Computed values

an isolated pair of neutral B and Lu atoms (lowest electronic state found, relative to the separate atoms) was studied in scalar-relativistic ωB97M-V (remark: not checked against measurements), where its interaction energy (1.6 Å apart) equals 2.132 eV, its interaction energy (1.8 Å apart) equals -0.098 eV and its interaction energy (2 Å apart) equals -1.544 eV.
Within CCSD(T)//ωB97X-D3(BJ), the gas-phase electron-impact dissociative ionization e + CCl2BrI → CClBrI⁺ + Cl + 2e is found to have a thermochemical threshold energy at 0 K of 10.60 eV.
Within r2SCAN+rVV10, the reaction O-H* + HfI4 → O-HfI3* + HI on a-MoO3 with 4.1 OH/nm² (Mo native oxide model) (A = 1.46 nm² per cell) (remark: not checked against measurements; one patch of a glass that a learned potential made) is found to have a reaction energy (from the separated reactants to the adsorbed products) of -1.21 eV.
Within RPBE, Co at the Cu(111)/Ti(0001) coincidence interface (solute coverage 1 atom per 0.66 nm², 4:3 coincidence cell, 30° rotation, Ti strained -0.6% and -0.6%) (remark: not checked against measurements; an idealized interface, with no sites tried inside the Ti) is found to have a segregation energy from a substitutional site in bulk Cu (negative if bound) (most stable site) of -0.47 eV.
a free-standing (111) slab of monoclinic (P21/c) Hf0.5Zr0.5O2 with 5 cation layers (clean slab, biaxial strain ε = -3%, Hf planes alternating with Zr planes) was studied in r2SCAN+rVV10 (remark: not checked against measurements), where its mean bond length of O bound to 2 cations (at the face with the higher vacuum level) equals 2.00 Å, its mean Bader charge of O bound to 2 cations (at the face with the higher vacuum level) equals -1.26 e, its mean bond length of O bound to 3 cations (at the face with the higher vacuum level) equals 2.14 Å, its mean Bader charge of O bound to 3 cations (at the face with the higher vacuum level) equals -1.33 e, its mean bond length of O bound to 4 cations (at the face with the higher vacuum level) equals 2.19 Å and its mean Bader charge of O bound to 4 cations (at the face with the higher vacuum level) equals -1.34 e.
Within r2SCAN, Ru substituting for Al at the (110) antiphase boundary in intermetallic RuAl in Pm-3m, cubic (shift vector 1/2[1-11], laterally offset from the ideal fault structure) is found to have a distance from Ru to its nearest atom (on the site nearest the fault plane) of 2.556 Å, a distance from Ru to its nearest atom (far from the fault) of 2.594 Å and a relaxation volume (far from the fault) of 2.4 Å³.
Within r2SCAN+rVV10, a free-standing (101) slab of monoclinic (P21/c) HfO2 with 7 cation layers (adsorbate-free) (remark: not checked against measurements) is found to have a spacing between cation layers 1 and 2 (counted from the surface, mean of both faces) of 1.213 Å, a spacing between cation layers 2 and 3 (counted from the surface, mean of both faces) of 1.971 Å and a spacing between cation layers 3 and 4 (counted from the surface, mean of both faces) of 1.639 Å.
tBuOH adsorbed on hydroxylated monoclinic ZrO2(-111), with 4.5 bridging OH per nm² (coverage 0.75 per nm², intact) was studied in r2SCAN+rVV10 (remark: not checked against measurements; a bond of the surface opens), where its adsorption energy (negative if bound) equals -1.36 eV.
Within r2SCAN with HSE06 band edges, substitutional Nb on the W site in WO3 (tungsten oxide) in P21/c, monoclinic (optimal growth conditions for doping, Nb at -7.38 eV and W at -5.96 eV on a chemical-potential scale where the pure elements are 0) (remark: not checked against measurements) is found to have a formation energy with Fermi level at valence band top (charge +2) of -0.30 eV, a formation energy with Fermi level at valence band top (charge -1) of 2.64 eV and a formation energy with Fermi level in mid gap of 1.09 eV.
W on Ba's site in tetragonal BaTiO3 in P4mm (in the growth that favours it most, with chemical potentials relative to the elements of 0 eV for W and -3.43 eV for Ba) was studied in r2SCAN with HSE06 band edges (remark: the perfect host is probably unstable at 0 K; not checked against measurements), where its formation energy with Fermi level at valence band top (charge +4) equals -7.45 eV, its formation energy with Fermi level at valence band top (charge +3) equals -5.11 eV, its formation energy with Fermi level at valence band top (charge +2) equals -2.60 eV and its formation energy with Fermi level in mid gap equals -0.84 eV.
Within ωB97M-V/SMD//B3LYP-D4 with no outer waters, [WO3(C2H4NO2)(OH)]2- (solvent: water) (distorted octahedral, singlet, ligand bound by 1 amine N and 1 carboxyl O; ligand, in any protonation state: glycinate) is found to have a HOMO energy of -9.418 eV, a LUMO energy (may be a diffuse state) of 1.056 eV, a continuum solvation energy of -913.7 kJ/mol and a dipole moment (about the center of mass) of 10.36 D.
The band of the bend of OH bonded to Si (mixed with the Si-O stretch of OH bonded to Si; motion of the slab's own bonds; the 4th highest in wavenumber of 4 such; one mode per cell) at the reacting site before the step O-H* + Hf(NEtMe)4 → O-Hf(NEtMe)3* + HNEtMe on amorphous SiO2 with 4.1 OH/nm² (in-plane cell area of 1.5 nm²) was studied in rev-vdW-DF2 (remark: not checked against measurements; one small patch, and a learned potential made the glass; less sure, as it couples to atoms that were held), where its infrared intensity (per cell, field normal to the surface) equals 15 km/mol.
an isolated pair of neutral Co and Sn atoms (lowest electronic state found, relative to the separate atoms) was studied in scalar-relativistic CCSD(T) (remark: not checked against measurements), where its interaction energy (1.4 Å apart) equals 25.42 eV, its interaction energy (1.5 Å apart) equals 16.00 eV and its interaction energy (1.6 Å apart) equals 9.836 eV.
Within r2SCAN, wurtzite-structure Al0.75Sc0.25N with 6.25% cation-site occupancy by zirconium and 2.08% charge-compensating metal-site vacancies ((0001) monodomain film, in-plane biaxial strain +2%, a single quasi-random Al32Sc12Zr3N48 configuration) (remark: not checked against measurements; functionals disagree widely) is found to have a piezoelectric constant e33 of 3.16 C/m².
Within RPBE, Y on Ti's site in C54 TiSi2 in Fddd (remark: not checked against measurements) is found to have a relaxation volume of 16.0 Å³, a slope of the formation energy with tensile biaxial strain in the (001) plane of -199 meV/% and a slope of the formation energy with tensile strain under uniaxial stress along [100] of -92 meV/%.
Within RPBE//rev-vdW-DF2, *Rh(PF3) → *Rh + *PF3 on Rh(111) (remark: this method puts whole depositions too far uphill) is found to have a reaction energy (each species adsorbed separately) of 0.07 eV.
the aqueous cleavage of the Ge-O bond of GeH(GeH3)2-OH (a cluster model of germanium) by H3PO4 (3 further explicit waters, etchant at 1 mol/L, associative path) was studied in r2SCAN-D4/SMD//B3LYP-D4 (remark: this method missed its lab check; the change with temperature is unreliable; rough, as its top isn't a saddle), where its log10 of the Eyring rate per bond in s⁻¹ (80 °C, 1 mol/L of etchant) equals 4.1 and its log10 of the Eyring rate per bond in s⁻¹ (160 °C, 1 mol/L of etchant) equals 4.0.
the decomposition of surface-bound MoOCl4 to surface-bound MoCl4 and O on Mo(110) with 7.1 coadsorbed CH3 per nm² (in-plane cell area 1.12 nm²) was studied in RPBE//rev-vdW-DF2 (remark: the layer rearranges into a higher form than its reference, and a lower one may exist; the barrier may be too high, as the path starts above the reactants' lowest state), where its activation barrier from the adsorbed reactant equals 0.84 eV.
acetic acid adsorbed on Si(100)-(2×1), with one H on each dimer atom (coverage 0.85 per nm², reacted: 1 of its O on 1 Si, 1 of its C on 1 Si, inserted into a surface bond, and in the surface 1 Si-Si bond opened) was studied in rev-vdW-DF2//r2SCAN+rVV10 (remark: not checked against measurements; other products may be lower), where its reactive adsorption energy from the gas (negative if exothermic) equals -0.58 eV.
A freestanding 0.71-nm-thick (0001)-oriented thin film of WC (tungsten carbide) in P-6m2, hexagonal (5-atomic-layer slab with two W-terminated surfaces) was studied in r2SCAN (remark: this method missed its lab check on elements' work functions), where its work function equals 5.04 eV.
one Rh atom on free-standing monolayer 1H-MoS2 with a 21.8° tilt boundary of pentagons and heptagons, with S-S bonds (where it lands) was studied in r2SCAN+rVV10, where its Bader charge of Rh equals 0.15 e, its Hirshfeld moment of Rh equals 0.23 μB, its net spin moment equals 1 μB, its shortest Rh-S distance equals 2.24 Å and its shortest Rh-Mo distance equals 2.68 Å.
Within r2SCAN, monoclinic Hf0.5Zr0.5O2 of space group P21/c doped with Sc at a 6.25% cation-site fraction and F at a 3.12% anion-site fraction (fully relaxed, single Hf15Zr15Sc2O62F2 SQS) is found to have a mean static permittivity (at fixed strain) of 18.4, a lowest principal static permittivity (at fixed strain) of 15.4, a middle principal static permittivity (at fixed strain) of 19.2 and a highest principal static permittivity (at fixed strain) of 20.5.
Within r2SCAN+rVV10, SiH3Cl adsorbate on a clean CoSi2(111) substrate ending in a Si/Co/Si trilayer (associative (non-dissociative) adsorption at 0.91 nm⁻²) (remark: at best metastable, as a reacted form is lower in r2SCAN+rVV10) is found to have a net Bader charge on the adsorbate of -0.03 e and a work function change on adsorption of -0.12 eV.
The reaction SiHCl3(g) → SiHCl2* + Cl* (dissociative adsorption) at two bonded surface atoms (bare Ge and bare Ge) on H/Si(110) surface, H-covered everywhere but the reaction site (A = 1.25 nm² per surface cell) was studied in transition-state theory on HSE06-D3(BJ)//r2SCAN+rVV10 with a CCSD(T) cluster correction (remark: r2SCAN+rVV10 missed its lab check on barriers), where its log10 of the rate constant of crossing the barrier in s⁻¹ (from the adsorbed state, 800 °C) equals 9.2 and its log10 of the rate constant of crossing the barrier in s⁻¹ (from the adsorbed state, 1000 °C) equals 9.6.
An In atom (bonded to 5 O; 3.56 Å from the defect) at interstitial H (charge -1; as a hydroxyl; nearest metals Zn at 2.3 Å, Zn at 2.6 Å, Zn at 2.6 Å, Zn at 2.6 Å and Zn at 2.7 Å) in amorphous In-Zn oxide (In:Zn = 1:2) was studied in r2SCAN (remark: not checked against measurements; a learned potential made the glass; it may ionize in a larger cell; metals trap two of the electrons, and in HSE06 such forms are almost never as stable as charge +1; without the cell's charged background, about 0.2 eV higher per unit of positive charge; with the core hole its sign may differ), where its initial-state In 1s binding-energy shift (relative to its element's mean in the defect-free film) equals -0.29 eV and its initial-state In 1s binding-energy shift (relative to the same atom without the defect) equals 0.01 eV.
Within r2SCAN+rVV10, InMe3 adsorbed on fluorinated wurtzite ZnO(10-10), with 11.9 F per nm² (coverage 0.75 per nm², intact) (remark: not checked against measurements; partly dissociated, with a bond stretched by over 18%; the surface is metastable, as it has a lower form; at best metastable, as a reacted form is lower in r2SCAN+rVV10; a bond of the surface opens) is found to have an adsorption energy (negative if bound) of -1.47 eV.
H_i in a supercell of amorphous Al2O3 between TiN(001) electrode slabs (3.6 Å into the electrode, measured from interface 2, 8.6×10¹³/cm²) was studied in r2SCAN (remark: one site in one model; not checked against measurements), where its formation energy at the electrode's Fermi level (against H2 molecules) equals 2.42 eV.
Within r2SCAN+rVV10//rev-vdW-DF2, BBB adsorbed on Si-terminated PtSi(011) (axes b < a < c) (remark: the same calculation in rev-vdW-DF2 missed its lab check) is found to have a formation energy (against BH3(g) and H2(g)) of -0.48 eV.
the decomposition of adsorbed SiHOC(CH3)(CHC(CH3)(O)) to adsorbed acetylacetonate and adsorbed SiH on the silicon-terminated (111) surface of NiSi2 (acac: acetylacetonate) was studied in optB88-vdW//rev-vdW-DF2 (remark: not checked against measurements), where its reaction energy (each species adsorbed separately) equals 0.68 eV.
The etch step *RuOCl + *Cl → RuOCl2(g) (the Ru is an adatom, and takes Cl from the terrace) on Ru(0001) with 6.0 Cl/nm² on the terrace (surface area of 1.01 nm² per cell) was studied in r2SCAN+rVV10 (remark: the saddle may be that of another motion), where its Bader charge of the reacting Cl atom at the transition state equals -0.48 e.
An O atom (bonded to 2 Si at 1.62 to 1.73 Å with an angle of 126°; 2.3 Å from the defect's centre; 0.4 Å into the Si from the interface) at interstitial H (charge -1; 2.5 Å into the Si from the interface) in a stack of SiO2 film on the Si(001) substrate in model 2 was studied in r2SCAN ΔSCF on HSE06 geometries (remark: atoms' shifts narrowly missed their lab check; one small model of the interface; includes this model's interface dipole), where its core-level O 1s binding-energy shift (relative to the mean line inside the amorphous SiO2 without the defect) equals -2.38 eV.
Within RPBE, the Σ19 (32-50)[0001] symmetric tilt grain boundary in hcp Hf (remark: the same calculation in r2SCAN missed its lab check; may depend on the cell's size) is found to have a grain boundary energy of 0.575 J/m².